DFT results

LaAu2Ag2 (I4/mmm, tetragonal), (101) slab, 11.5 Å thick by N12 => electronic density of states near the Fermi level (within about 0.2 eV) 0.509 states/eV per atom
V5Ge (Cmmm, orthorhombic), (010) slab, 18.4 Å thick by r²SCAN-L => electronic density of states near the Fermi level (within about 0.2 eV) 1.026 states/eV per atom
TiRu2Ni3Al4 (P4mm, tetragonal), (110) slab, 4.2 Å thick by HSE06 => electronic density of states near the Fermi level (within about 0.2 eV) 0.345 states/eV per atom
scheelite-type SrMoO4 (I41/a), Cd substituting for Mo, 1 in 4 by HSE06 => theoretical energy gap between occupied and unoccupied states 3.099 eV, total spin moment per cell 4 Bohr magnetons, highest spin moment of any atom 0.739 Bohr magnetons
Cu2HfSSe2 (C2/m, monoclinic) by PBEsol (remark: without LO-TO splitting) => top zone-centre optical mode 319 cm⁻¹
InGaS2 (C2/m) by BEEF-vdW => cell volume per atom 26 Å³ per atom
Pb4CdSe2Te3 (Cm) by PBEsol => theoretical E_gap 0.3 eV
ZrNb2C2 (Immm, orthorhombic), (100) slab, 6.4 Å thick by HSEsol => electronic density of states near the Fermi level (within about 0.2 eV) 0.247 states/eV per atom
KNiRhCl6 (P312, trigonal), neutral Ni antisite on the Cl site (Ni_Cl), vs. pure elements, 27 atoms/cell by PBEsol => E_f 3.8 eV
Sr3Ga2O6 (I4/mmm), (101) surface, 7.6 Å film by HSE06 => theoretical E_gap 3.1 eV
Co2P2O7 (C2/m, monoclinic), (110) slab, 15.0 Å thick by HSE06 => mean distance to the closest neighbouring atom 1.620 angstrom, film thickness (nucleus to nucleus) 14.13 angstrom, minimum atomic pair distance r_min 1.510 angstrom
Pt5Cu2Ga (Pbam), Ag substituting for Cu, 1 in 8 by r2SCAN => unit-cell edge length a 5.415 angstrom, b-axis length 10.76 angstrom, lattice parameter c 3.952 angstrom, mean dopant–neighbour distance over the 12 closest atoms 2.784 angstrom, relative change in volume per atom 1.190 %
WAl5 (P6_322, hexagonal), Fe incorporated on the Al sublattice (Fe_Al) (site 2 of 3), 1/40 substitution by N12 (remark: doubtful: it includes the strain energy of another functional's geometry) => substitution energy 0.7 eV
SrIn2I4 (C2/m), (100) surface, 18.2 Å film by HSE06 => ionization energy 6.1 eV
wurtzite GaP (P6_3mc, hexagonal), Sn incorporated on the Ga sublattice (Sn_Ga), 1/18 substitution by r2SCAN => substitution energy 2.1 eV
CaBi2O4 (C2/m), (001) surface, 6.1 Å film by LDA => electron affinity χ 3.6 eV
TiCo2P2 (P-3m1), Fe substituting for Co, 16.7% Fe by LAK => electronic density of states near the Fermi level (within about 0.4 eV) 0.704 states/eV per atom
RbVP2S7 (C2, monoclinic) by r2SCAN => unit-cell edge length a 8.627 angstrom, b-axis length 9.688 angstrom, lattice parameter c 6.608 angstrom
Y3Bi2S (P-3m1), (10-10) surface, 14.6 Å film by HSE06 => workfunction 3.3 eV
ZrFe4Si2 (P4_2/mnm, tetragonal), (001) slab, 3.7 Å thick by PET-OMat-S (machine-learned potential) => surface energy γ 2.3 J/m2
Ta5Ni4P4 (P-1, triclinic), neutral vacant Ni site (Va_Ni), vs. pure elements, 26 atoms/cell by r2SCAN => E_f 0.9 eV
AsO2 (Pnma, orthorhombic), 2D sheet, 1 layer thick by PBEsol+D3(BJ) => electron affinity χ 4.9 eV
WAl3 (C2/m, monoclinic), Zr incorporated on the W sublattice (Zr_W) (11-fold site), Zr doping level: 12.5% by r²SCAN+SOC => electronic density of states near the Fermi level (within about 0.4 eV) 0.264 states/eV per atom
PtTeSe3S (P1, triclinic) by r2SCAN (remark: doubtful: the gap is so narrow that the bands may be inverted) => directionally averaged hole effective mass (harmonic mean) 0.453 m_e